Simulation summary

formula, space group, theory, V/N [Å³/atom]
Zn2Ge2PAs3, C2, DFT-PBEsol, 21.7